{"formula": "Si–Si bond oxidation by H2O2 in the presence of HCl in water (Si(OH)3-SiH3 cluster model of Si)", "case": "multi-step oxidation pathway, 3 extra explicit waters, 1 mol L⁻¹ pre-associated etchant", "xc": "ωB97M-V/C-PCM//B3LYP-D4", "remark": "this method missed its lab check", "reactant-complex free energy at 25 °C, referenced to the free reactants [kJ mol⁻¹]": 4.9, "ΔG‡(TS1) vs. separated reactants (Si–O formation, 25 °C) [kJ mol⁻¹]": 53.5, "Gibbs energy change from the separated reactants to the first intermediate (adduct) at 25 °C [kJ mol⁻¹]": 47.4, "Gibbs free energy change from the isolated reactants to the second transition state (hydrogen transfer) at 25 °C [kJ mol⁻¹]": 49.8, "relative Gibbs energy of the adduct INT2 (25 °C, separated reactants as zero) [kJ mol⁻¹]": 47.5, "Gibbs energy of the third transition state relative to the separated reactants (Si-O forms, Si-Si breaks, O-O breaks and H transfer, 25 °C) [kJ/mol]": 82.8}
{"formula": "aqueous cleavage of the Si-Si bond of Si(SiH3)(CH3)(OH)-SiH3 (a cluster model of silicon with carbon) by water", "case": "+3 explicit H2O, pure H2O, direct, no adduct", "xc": "ωB97M-V/C-PCM//B3LYP-D4", "remark": "this method missed its lab check", "reactant-complex free energy at 25 °C, referenced to the free reactants [kJ mol⁻¹]": 14.6, "G_rel of TS1 (Si-O formation, Si-Si scission, H transfer, T = 25 °C, isolated reactants as zero) [kJ mol⁻¹]": 115.8, "relative free energy of the post-cleavage intermediate carrying a new group on its center (25 °C, sum of isolated reactants set to zero) [kJ mol⁻¹]": 88.7, "ΔG_PC relative to isolated reactants (T = 25 °C) [kJ mol⁻¹]": -87.7}
{"formula": "aqueous cleavage of the Si-O bond of Si(CH3)(OH)2-OSiH3 (a cluster model of a low-k organosilicate) by water (helped by NH4⁺)", "case": "3 additional explicit water molecules, 1 M etchant, associative mechanism", "xc": "LC-ωPBE-D3(BJ)/SMD//B3LYP-D4", "remark": "this method missed its lab check", "reactant-complex free energy at 25 °C, referenced to the free reactants [kJ mol⁻¹]": 20.9, "G_rel of the 1st TS (Si–O formation with 2-fold H transfer, 25 °C, separated reactants as reference) [kJ mol⁻¹]": 110.3, "G_rel of the intermediate (adduct, 25 °C, separated reactants as reference) [kJ mol⁻¹]": 108.7, "free energy of the second transition state (Si–O bond breaking and 2 hydrogen transfers) with respect to the isolated reactants at 25 °C [kJ mol⁻¹]": 108.4, "ΔG_PC relative to isolated reactants (T = 25 °C) [kJ mol⁻¹]": 38.2}
{"formula": "aqueous cleavage of the Si-Si bond of SiF-Si across the dimer of a nine-atom cage cut from Si(100) and capped with H (a cluster model of silicon) by water", "case": "+3 explicit H2O, pure H2O, direct, no adduct", "xc": "ωB97M-V/C-PCM//B3LYP-D4", "remark": "this method missed its lab check", "reactant-complex free energy at 25 °C, referenced to the free reactants [kJ mol⁻¹]": 30.2, "G_rel of TS1 (Si-O formation, Si-Si scission, H transfer, T = 25 °C, isolated reactants as zero) [kJ mol⁻¹]": 99.8, "relative free energy of the post-cleavage intermediate carrying a new group on its center (25 °C, sum of isolated reactants set to zero) [kJ mol⁻¹]": 70.8, "free energy of the second transition state (2 hydrogen transfers) with respect to the isolated reactants at 25 °C [kJ mol⁻¹]": 75.5, "ΔG_PC relative to isolated reactants (T = 25 °C) [kJ mol⁻¹]": -76.7}
{"formula": "aqueous cleavage of the Si-O bond of Si(OSiH3)2(SiH3)-OSiH3 (a cluster model of silicon's native oxide) by HF2⁻", "case": "3 additional explicit water molecules, 1 M etchant, associative mechanism", "xc": "ωB97M-V/C-PCM//B3LYP-D4", "remark": "this method missed its lab check", "reactant-complex free energy at 25 °C, referenced to the free reactants [kJ mol⁻¹]": 41.6, "ΔG‡(TS1) vs. separated reactants (Si–F formation, 25 °C) [kJ mol⁻¹]": 44.2, "G_rel of the intermediate (adduct, 25 °C, separated reactants as reference) [kJ mol⁻¹]": 35.2, "Gibbs free energy of TS2 (Si–O bond cleavage with H transfer) relative to the separated reactants at 25 °C [kJ mol⁻¹]": 57.3, "ΔG_PC relative to isolated reactants (T = 25 °C) [kJ mol⁻¹]": 15.4}
{"formula": "the aqueous cleavage of the Sn-O bond of Sn(OH)3-OSn(OH)2CH3 (a cluster model of a tin-oxo resist) by HF2⁻", "case": "3 further explicit waters, etchant at 1 mol/L, a path on which the metal first binds the new group", "xc": "ωB97M-V/C-PCM//B3LYP-D4", "remark": "this method missed its lab check; includes the metal's uptake of water; the metal may hold too few waters; forms with a further bridge, which can be much lower, were left out", "reactant-complex free energy at 25 °C, referenced to the free reactants [kJ mol⁻¹]": -22.9, "free energy of TS1 (Sn–F formation with H transfer) relative to the isolated reactants at 25 °C [kJ mol⁻¹]": -3.0, "Gibbs energy with respect to the infinitely separated reactants of the intermediate with the bond intact and a new group other than water coordinated to the metal at 25 °C [kJ mol⁻¹]": -73.8, "G(TS2) − G(separated reactants) for the Sn–O bond-breaking step at 25 °C [kJ mol⁻¹]": -32.5, "ΔG_PC relative to isolated reactants (T = 25 °C) [kJ mol⁻¹]": -92.9}
{"formula": "aqueous SiF3-OSi(OH)3 + HF + H3O⁺ reaction (Si–O cleavage, SiO2 cluster model)", "case": "extra explicit H2O: 3, etchant: 1 mol/L, preassociated, mechanism: associative", "xc": "DLPNO-CCSD(T)/CBS//B3LYP-D4 plus ωB97M-V/SMD solvation", "remark": "this method missed its lab check", "reactant-complex free energy at 25 °C, referenced to the free reactants [kJ mol⁻¹]": 26.3, "ΔG‡(TS1) vs. separated reactants (Si–F formation, 25 °C) [kJ mol⁻¹]": 42.3, "Gibbs energy change from the separated reactants to the first intermediate (adduct) at 25 °C [kJ mol⁻¹]": 23.1, "free energy of the second transition state (formation of the Si–O bond) relative to the isolated reactants at 25 °C [kJ mol⁻¹]": 50.3, "relative Gibbs energy of the adduct INT2 (25 °C, separated reactants as zero) [kJ mol⁻¹]": 34.9, "G_rel of the 3rd TS (H transfer, T = 25 °C, zero at separated reactants) [kJ mol⁻¹]": 41.4}
{"formula": "aqueous cleavage of the Ga-N bond of [Ga(OH)3-NH2]⁻ (a cluster model of GaN in an alkali) by H2O2 (keeping its O-O bond)", "case": "3 added explicit waters, c(etchant) = 1 mol/L, via initial addition of the new group to the metal", "xc": "LC-ωPBE-D3(BJ)/SMD//B3LYP-D4", "remark": "this method missed its lab check; includes the metal's uptake of water; the metal may hold too few waters", "reactant-complex free energy at 25 °C, referenced to the free reactants [kJ mol⁻¹]": -35.7, "ΔG‡(TS1) vs. separated reactants (Ga–O formation, 25 °C) [kJ mol⁻¹]": -6.4, "Gibbs energy with respect to the infinitely separated reactants of the intermediate with the bond intact and a new group other than water coordinated to the metal at 25 °C [kJ mol⁻¹]": -34.8, "G(TS2) − G(separated reactants) for the Ga–N bond-breaking step at 25 °C [kJ mol⁻¹]": -18.7, "ΔG_PC relative to isolated reactants (T = 25 °C) [kJ mol⁻¹]": -38.9}